RPBE predicts that O guest atoms at the symmetric (11-22)[1-100] tilt boundary of hcp Ru (1.06 solute atoms/nm²) (remark: the same calculation in r2SCAN missed its lab check) has a segregation energy at the most favorable segregation site, referenced to the lowest-energy bulk Ru site (negative means segregation is favorable) of -0.59 eV.